Computed values

Compound & Space group & Functional & Remark & Result & measured \\
\hline
Ca2Sb2O7 & Fd-3m & GW (G0W0@r²SCAN) & - & calculated least direct gap 2.22 eV; quasiparticle weight at valence top 0.75; quasiparticle weight at conduction bottom 0.82; calculated band gap with spin-orbit coupling 2.22 eV; calculated least direct gap with spin-orbit coupling 2.22 eV & Ca2Sb2O7 (Imma): band gap 3.6 eV (powder) \\
Cs$_{2}$CuAs & Cmcm & HSE06 & - & calculated least direct gap 1.88 eV; calculated band gap with spin-orbit coupling 1.66 eV & - \\
Ba$_{3}$SeO$_{6}$ & R$\bar{3}$ & HSE06 & - & calculated least direct gap 4.67 eV; calculated band gap with spin-orbit coupling 4.67 eV & - \\
HgZn2S3 & Fdd2 & HSE06 & - & calculated least direct gap 2.11 eV; calculated band gap with spin-orbit coupling 2.09 eV; calculated least direct gap with spin-orbit coupling 2.09 eV & - \\
Ca$_{5}$CdSe$_{6}$ & C2/m & HSE06 & - & calculated least direct gap 2.98 eV; calculated band gap with spin-orbit coupling 2.84 eV; calculated least direct gap with spin-orbit coupling 2.84 eV & - \\
strontium amide (Sr(NH$_{2}$)$_{2}$) & P2$_{1}$/c & HSE06 & - & calculated least direct gap 3.92 eV; calculated band gap with spin-orbit coupling 3.77 eV & - \\
SbPOF8 & P21/c & r²SCAN+rVV10 & - & calculated least direct gap 6.07 eV; calculated band gap with spin-orbit coupling 5.95 eV & - \\
trigonal AgCl6RbSe & P312, No. 149 & HSE06 & - & calculated least direct gap 3.26 eV; calculated band gap with spin-orbit coupling 3.08 eV; calculated least direct gap with spin-orbit coupling 3.09 eV & - \\
Mg$_{2}$ZnNiO$_{4}$ & P2/m & HSE06 & - & calculated least direct gap 4.88 eV & - \\
Fe$_{3}$TiV$_{2}$(PO$_{4}$)$_{6}$ & P1 & r²SCAN+U & - & calculated least direct gap 0.13 eV & - \\
C10H8ClN3O4 & P-1 & HSE06 & - & calculated least direct gap 2.63 eV; calculated band gap with spin-orbit coupling 2.62 eV & - \\
CaSn$_{2}$S$_{4}$ & Ama2 & HSE06 & - & calculated least direct gap 2.36 eV; calculated band gap with spin-orbit coupling 1.89 eV; calculated least direct gap with spin-orbit coupling 2.22 eV & - \\
Ba2ZnSc(BO3)3 & P-1 & HSE06 & - & calculated least direct gap 6.04 eV; calculated band gap with spin-orbit coupling 6.00 eV & - \\
Na$_{3}$La$_{2}$HoSe$_{6}$ & C2/m & r²SCAN+rVV10 & 4f levels left out & calculated least direct gap 2.63 eV & - \\
CaWON2 & P1 & r2SCAN & - & calculated least direct gap 2.94 eV; calculated band gap with spin-orbit coupling 2.73 eV & - \\
Rb$_{3}$WF$_{6}$ & P4/mnc & r²SCAN+U & - & calculated least direct gap 2.86 eV; calculated band gap with spin-orbit coupling 2.70 eV & - \\
UCs$_2$Cl$_5$F & Cm, monoclinic & HSE06 & - & calculated least direct gap 3.44 eV & - \\
MnTi3V2(PO4)6 & R3 & HSE06 & - & calculated least direct gap 1.67 eV & - \\
Ba$_{4}$La$_{3}$F$_{17}$ & P1 & HSE06 & - & calculated least direct gap 8.28 eV; calculated band gap with spin-orbit coupling 8.22 eV & - \\
CsTlGeTe3 & P-1 & r²SCAN+rVV10 & - & calculated least direct gap 0.89 eV; calculated band gap with spin-orbit coupling 0.79 eV & - \\
Ca$_{5}$Sn$_{2}$P$_{6}$ & Pbam & r2SCAN & - & calculated least direct gap 0.66 eV; calculated band gap with spin-orbit coupling 0.62 eV & - \\
Na2FeAlSi4O12 & C2 & HSE06 & - & calculated least direct gap 4.33 eV & - \\
C$_{16}$H$_{20}$MnN$_{2}$O$_{18}$ & P$\bar{1}$ & HSE06 & - & calculated least direct gap 2.07 eV & - \\
UBi$_3$Rb$_3$Te$_8$ & R$\bar{3}$m, rhombohedral & HSE06 & - & calculated least direct gap 2.00 eV & - \\
BaAgGaF$_{6}$ & P312 & HSE06 & - & calculated least direct gap 4.81 eV; calculated band gap with spin-orbit coupling 4.69 eV & - \\
VAsO4 & Pnna & HSE06 & - & calculated least direct gap 2.87 eV; calculated band gap with spin-orbit coupling 2.55 eV & - \\
CaLaCuS3 & Pnma & HSE06 & - & calculated least direct gap 2.44 eV; calculated band gap with spin-orbit coupling 2.43 eV & - \\
NaLaEuH$_{6}$ & P3 & HSE06 & - & calculated least direct gap 1.78 eV & - \\
PbMg$_{2}$Cl$_{6}$ & P$\bar{3}$1m & HSE06 & - & calculated least direct gap 5.31 eV; calculated band gap with spin-orbit coupling 4.24 eV; calculated least direct gap with spin-orbit coupling 4.24 eV & - \\
Fr$_{2}$Mg$_{2}$Po$_{3}$ & C2/m & HSE06 & - & calculated least direct gap 1.42 eV; calculated band gap with spin-orbit coupling 0.91 eV; calculated least direct gap with spin-orbit coupling 0.92 eV & - \\
K$_{2}$Mg$_{2}$PoO$_{6}$ & C2/m & r2SCAN & - & calculated least direct gap 2.67 eV; calculated band gap with spin-orbit coupling 2.40 eV & - \\
TbHoO$_{2}$(CN$_{2}$) & P3m1 & HSE06 & 4f levels left out & calculated least direct gap 5.18 eV & - \\